When holes in SrF4 (C2/m) is calculated with HSE06 + SOC, the absolute Seebeck coefficient S(T = 300 K) at doping level N = 1e+18 cm⁻³ is 741 μV/K, the absolute Seebeck coefficient S(T = 300 K) at doping level N = 1e+19 cm⁻³ is 543 μV/K, the absolute Seebeck coefficient S(T = 300 K) at doping level N = 1e+20 cm⁻³ is 349 μV/K and the absolute Seebeck coefficient S(T = 300 K) at doping level N = 1e+21 cm⁻³ is 181 μV/K.
When holes in cubic BaSnO3 is calculated with HSE06 + SOC, the absolute Seebeck coefficient S(T = 300 K) at doping level N = 1e+18 cm⁻³ is 729 μV/K, the absolute Seebeck coefficient S(T = 300 K) at doping level N = 1e+19 cm⁻³ is 531 μV/K, the absolute Seebeck coefficient S(T = 300 K) at doping level N = 1e+20 cm⁻³ is 334 μV/K and the absolute Seebeck coefficient S(T = 300 K) at doping level N = 1e+21 cm⁻³ is 150 μV/K.
When electrons in TeSe4 (Cc) is calculated with r²SCAN + SOC (remark: The undoped crystal's own electrons and holes change the coefficient by 10 μV/K or more up to 10¹⁸ per cm³ at 600 K and up to 10¹⁹ at 900 K, and the second set's often at heavier doping and lower temperature too. Those values, of which some even have their sign reversed, hang on the gap, and on giving electrons and holes the same relaxation time. r2SCAN usually makes a gap too narrow. HSE06 gives these bands a gap of 1.09 eV), the absolute Seebeck coefficient S(T = 300 K) at doping level N = 1e+18 cm⁻³ is -602 μV/K, the absolute Seebeck coefficient S(T = 300 K) at doping level N = 1e+19 cm⁻³ is -404 μV/K, the absolute Seebeck coefficient S(T = 300 K) at doping level N = 1e+20 cm⁻³ is -213 μV/K and the absolute Seebeck coefficient S(T = 300 K) at doping level N = 1e+21 cm⁻³ is -66 μV/K.
We ran HSE06 + SOC on electrons in KAl(BH4)4 (Fddd) and found that its absolute Seebeck coefficient S(T = 300 K) at doping level N = 1e+18 cm⁻³ is -626 μV/K, its absolute Seebeck coefficient S(T = 300 K) at doping level N = 1e+19 cm⁻³ is -428 μV/K, its absolute Seebeck coefficient S(T = 300 K) at doping level N = 1e+20 cm⁻³ is -236 μV/K and its absolute Seebeck coefficient S(T = 300 K) at doping level N = 1e+21 cm⁻³ is -82 μV/K.
When holes in Mg2HgS3 (Fdd2) is calculated with r²SCAN + SOC, the absolute Seebeck coefficient S(T = 300 K) at doping level N = 1e+18 cm⁻³ is 622 μV/K, the absolute Seebeck coefficient S(T = 300 K) at doping level N = 1e+19 cm⁻³ is 425 μV/K, the absolute Seebeck coefficient S(T = 300 K) at doping level N = 1e+20 cm⁻³ is 234 μV/K and the absolute Seebeck coefficient S(T = 300 K) at doping level N = 1e+21 cm⁻³ is 84 μV/K.
We ran HSE06 + SOC on electrons in Sr2NI (R-3m) and found that its absolute Seebeck coefficient S(T = 300 K) at doping level N = 1e+18 cm⁻³ is -521 μV/K, its absolute Seebeck coefficient S(T = 300 K) at doping level N = 1e+19 cm⁻³ is -325 μV/K, its absolute Seebeck coefficient S(T = 300 K) at doping level N = 1e+20 cm⁻³ is -145 μV/K and its absolute Seebeck coefficient S(T = 300 K) at doping level N = 1e+21 cm⁻³ is -39 μV/K.
We ran HSE06 + SOC on electrons in Sr3ScRhO6 (R-3c) and found that its absolute Seebeck coefficient S(T = 300 K) at doping level N = 1e+18 cm⁻³ is -751 μV/K, its absolute Seebeck coefficient S(T = 300 K) at doping level N = 1e+19 cm⁻³ is -553 μV/K, its absolute Seebeck coefficient S(T = 300 K) at doping level N = 1e+20 cm⁻³ is -355 μV/K and its absolute Seebeck coefficient S(T = 300 K) at doping level N = 1e+21 cm⁻³ is -167 μV/K.
When electrons in Sr3B6O11F2 (P2_1) is calculated with r²SCAN + SOC, the absolute Seebeck coefficient S(T = 300 K) at doping level N = 1e+18 cm⁻³ is -431 μV/K, the absolute Seebeck coefficient S(T = 300 K) at doping level N = 1e+19 cm⁻³ is -238 μV/K and the absolute Seebeck coefficient S(T = 300 K) at doping level N = 1e+20 cm⁻³ is -82 μV/K.
When holes in ordered Mg0.25Cd0.75S (P-43m) is calculated with HSE06 + SOC, the absolute Seebeck coefficient S(T = 300 K) at doping level N = 1e+18 cm⁻³ is 608 μV/K, the absolute Seebeck coefficient S(T = 300 K) at doping level N = 1e+19 cm⁻³ is 411 μV/K, the absolute Seebeck coefficient S(T = 300 K) at doping level N = 1e+20 cm⁻³ is 226 μV/K and the absolute Seebeck coefficient S(T = 300 K) at doping level N = 1e+21 cm⁻³ is 84 μV/K.
We ran r²SCAN + SOC on electrons in Na2CdSn (P63/mmc) (remark: The undoped crystal's own electrons and holes change the coefficient by 10 μV/K or more up to 10²⁰ per cm³ at 300 K, up to 10²⁰ at 600 K and up to 10²⁰ at 900 K, and the second set's often at heavier doping and lower temperature too. Those values, of which some even have their sign reversed, hang on the overlap, and on giving electrons and holes the same relaxation time. r2SCAN can close a real gap. HSE06 gives these bands no gap) and found that its absolute Seebeck coefficient S(T = 300 K) at doping level N = 1e+18 cm⁻³ is -4 μV/K, its absolute Seebeck coefficient S(T = 300 K) at doping level N = 1e+19 cm⁻³ is -5 μV/K, its absolute Seebeck coefficient S(T = 300 K) at doping level N = 1e+20 cm⁻³ is -9 μV/K and its absolute Seebeck coefficient S(T = 300 K) at doping level N = 1e+21 cm⁻³ is -36 μV/K.
When electrons in C4H12N12Na2O6 (C2/m) is calculated with HSE06 + SOC (remark: The electrons are so heavy that they may hop rather than move in bands, which the calculation assumes), the absolute Seebeck coefficient S(T = 300 K) at doping level N = 1e+18 cm⁻³ is -759 μV/K, the absolute Seebeck coefficient S(T = 300 K) at doping level N = 1e+19 cm⁻³ is -561 μV/K, the absolute Seebeck coefficient S(T = 300 K) at doping level N = 1e+20 cm⁻³ is -361 μV/K and the absolute Seebeck coefficient S(T = 300 K) at doping level N = 1e+21 cm⁻³ is -149 μV/K.
When electrons in Y3CuSnS7 (P6_3) is calculated with HSE06 + SOC, the absolute Seebeck coefficient S(T = 300 K) at doping level N = 1e+18 cm⁻³ is -544 μV/K, the absolute Seebeck coefficient S(T = 300 K) at doping level N = 1e+19 cm⁻³ is -347 μV/K, the absolute Seebeck coefficient S(T = 300 K) at doping level N = 1e+20 cm⁻³ is -163 μV/K and the absolute Seebeck coefficient S(T = 300 K) at doping level N = 1e+21 cm⁻³ is -49 μV/K.